Simulation summary

When Mg₈LaAg₄ in #139 is calculated with PBEsol+D3(BJ), the N(E) within ~0.4 eV of E_F is 0.525 states/eV per atom.

We ran vdW-DF2 on the Zr_{Nb} defect in TiNbCo₄Al₂ in #115 (1 in 4) and found that its N(E) within ~0.4 eV of E_F is 0.830 states/eV per atom.

We ran DFT-PBEsol on the Mn_{W} defect (14-fold site) in TaW₇ in #200 (7.14% Mn) and found that its N(E) within ~0.4 eV of E_F is 0.571 states/eV per atom.

We ran DFT-PBEsol on Ta4CoP in P4/mcc and found that its N(E) within ~0.4 eV of E_F is 0.738 states/eV per atom.

When AgPdZnSi₂ in #5 is calculated with r2SCAN+D3(BJ)-ATM, the N(E) within ~0.4 eV of E_F is 0.259 states/eV per atom.

When CeCo₃B₂ in #191 is calculated with DFT (r2SCAN), the N(E) within ~0.4 eV of E_F is 0.674 states/eV per atom.

We ran hybrid DFT (HSE06) on the Hf_{Pu} defect in PuRuB₄ in #65 (1 in 4) (remark: not the ground state) and found that its N(E) within ~0.4 eV of E_F is 0.140 states/eV per atom, its spin polarisation near the Fermi level is -11.71 %, its net μ_spin per cell is 14.67 Bohr magnetons and its maximum site-projected spin moment is 4.347 Bohr magnetons.

We ran HISS on NbSn₂Se₃S₃ in #8 and found that its N(E) within ~0.4 eV of E_F is 0.145 states/eV per atom.

We ran DFT (LDA) on IrNi in R-3m and found that its N(E) within ~0.4 eV of E_F is 1.554 states/eV per atom.

When Li substituting for Au in In2Au2Sn in P-3m1 (1 in 12) is calculated with r2SCAN+SOC, the N(E) within ~0.4 eV of E_F is 0.368 states/eV per atom.

We ran vdW-DF-cx on SrCa₃Pt in #221 and found that its N(E) within ~0.4 eV of E_F is 0.682 states/eV per atom.

We ran DFT-PBEsol on the neutral Oᵢ defect in Pd₃Ni₃GeSi₅ in #99 (48-atom cell) and found that its N(E) within ~0.4 eV of E_F is 0.310 states/eV per atom.